Calculated properties

Calculations on nitrogen on the boron site in c-BN (charge state 0, C_3v symmetry) with HSE06 at r²SCAN's lattice yield an average distance between the defect N atom and 3 neighboring N atoms of 1.431 Å.